Simulation summary

Calculations on interstitial O in monoclinic HfO2 (P21/c) (charge -1, spin 1/2, about C1 symmetry, nucleus: Hf with 8 O at 2.05 to 2.37 Å, 2.35 Å from the atom with the most spin) with r2SCAN on HSE06 geometries (remark: this charge is never the stable one; the isotropic part lacks core polarization) yield an isotropic ¹⁷⁷Hf hyperfine coupling a of -9.13 MHz and an axial ¹⁷⁷Hf hyperfine coupling b (A∥ = a + 2b) of 0.20 MHz.